Formula	Symmetry	Theory	Result
Fr₃NpF₇	Cm	r²SCAN+U	absolute local spin moment on Np including SOC 2.48 μB; total spin magnetic moment with spin-orbit coupling 2.87 μB per formula unit
Hf₃Co₂Ir	P4/mmm	r²SCAN	electronic DOS at the Fermi energy 0.52 per eV per atom
Zr₂BrCl₃	P-6m2	HSE	theoretical minimum direct band gap 1.92 eV; theoretical band gap including spin-orbit coupling 0.98 eV
BaCaPdO₃	C2/m	r²SCAN shifted to the HSE06 gap	zero-frequency electronic refractive index 2.22; high-frequency dielectric constant ε_∞ 4.93; refractive index at 589 nm 2.33; optical birefringence (λ → ∞) 0.223; refractive-index anisotropy at 589 nm 0.296; direct absorption onset at α = 1 μm⁻¹ 3.00 eV
RuGa₂	Fddd	r²SCAN	volume per atom 14.0 A^3/atom
C₁₁H₁₂N₂O	P2₁	r²SCAN+SOC	energy separation of the spin-split valence bands 0.00 meV; SOC-induced conduction-band spin splitting 0.00 meV
RbErS2	R-3m	r²SCAN+rVV10	S quadrupolar coupling magnitude 0.291 MHz; highest pure quadrupole resonance frequency of sulfur 0.145 MHz
Cu₃Co₃Se₈	R-3m	r²SCAN	volume-normalized absorption cross section of a small nanosphere in water (400–700 nm) 19 μm²/μm³; volume-normalized absorption cross section of a small nanosphere in water (700–1350 nm) 6.7 μm²/μm³
CsLaNiBr₆	P312	r²SCAN+U+rVV10	closest Ni–Br contact distance 2.59 Å; closest La–Br contact distance 2.94 Å; closest Cs–Br contact distance 3.56 Å
CaLa₂Sn₂	P4/mbm	r²SCAN	5p-projected electron count per Sn site in the occupied bands 3.2; band center ε_5p − E_F of occupied Sn states -1.83 eV
TbPdSn	Pnma	r²SCAN	mean atoms-in-molecules (AIM) charge on Tb 1.59 e; mean atoms-in-molecules (AIM) charge on Pd -1.18 e; mean atoms-in-molecules (AIM) charge on Sn -0.41 e
La₂InBi₅	Cmmm	r²SCAN+rVV10	imaginary part of the dielectric constant due to interband transitions at 3 eV 14; imaginary part of the dielectric constant due to interband transitions at 5 eV 6.2
quartz-type aluminum orthoarsenate	-	r²SCAN	3p-projected electron count per Al site in the occupied bands 0.7; aluminum 3p band centre (filled states only, valence band top at zero) -3.34 eV; 4s-projected electron count per As site in the occupied bands 0.5; arsenic 4s band centre (filled states only, valence band top at zero) -8.45 eV; 4p-projected electron count per As site in the occupied bands 1.2; arsenic 4p band centre (filled states only, valence band top at zero) -4.59 eV
Ba₃IrZn₂	Pnma	r²SCAN	bulk resistivity times mean free path along the axis where the product is largest 52.3 ×10⁻¹⁶ Ω m²
PbCe4S8	C2/m	r²SCAN+rVV10	6s-projected electron count per Pb site in the occupied bands 1.9; band center ε_6s − E_F of occupied Pb states -7.17 eV; 6p-projected electron count per Pb site in the occupied bands 1.4; 5d-projected electron count per Ce site in the occupied bands 1.9; 4f-projected electron count per Ce site in the occupied bands 1.1; band center ε_4f − E_F of occupied Ce states -0.83 eV
Cd2ZnTe2Se	Cmc21	r²SCAN+rVV10	avg. Bader vol. (Cd) 23.4 Å3; avg. Bader vol. (Zn) 16.0 Å3; avg. Bader vol. (Te) 42.2 Å3; avg. Bader vol. (Se) 33.4 Å3
Sr2SnGeSe5	Cmc21	r²SCAN+rVV10	closest Ge–Se contact distance 2.36 Å; closest Sn–Se contact distance 2.69 Å; closest Sr–Se contact distance 3.09 Å
SrPt2Sn2	C2/m	r²SCAN	CIELAB lightness 79; CIE a* -1; CIELAB b* 18; CIE 1976 a,b chroma 18
V₆O₅F₁₉	P1	HSE	theoretical minimum direct band gap 3.50 eV
KAgZrTeSe₂	P2₁/m	r²SCAN+rVV10	interband absorption onset energy 1.24 eV; solar absorptance of an opaque sample 70 %; light transmittance τ_v of a 10 nm layer 44 %; spectral extent of optical hyperbolicity 0.00 eV; avg. Im ε_inter for λ from 800 to 2500 nm 0.85
RbFe₂Se₃	Cmcm	r²SCAN+rVV10	avg. Bader vol. (Rb) 28.2 Å3; avg. Bader vol. (Fe) 12.7 Å3; avg. Bader vol. (Se) 34.0 Å3
InGa₃Se₄	P6₃mc	r²SCAN+rVV10	mean atoms-in-molecules (AIM) charge on In 0.78 e; mean atoms-in-molecules (AIM) charge on Ga 0.72 e; mean atoms-in-molecules (AIM) charge on Se -0.74 e
Tl₂Ga₂Sb₂O₇	P-3m1	r²SCAN	electric field gradient (EFG) V_zz at antimony nuclei -33.8 ×10²¹ V/m²; η of the EFG at Sb 0.00; Sb quadrupolar coupling magnitude 444 MHz; highest pure quadrupole resonance frequency of antimony 133 MHz
Nb2VW8	C2/m	r²SCAN	stiffness matrix element C44 108 GPa; stiffness matrix element C55 115 GPa; stiffness matrix element C66 109 GPa; stiffness matrix element C15 -14.5 GPa; stiffness matrix element C25 1.4 GPa; stiffness matrix element C35 17.0 GPa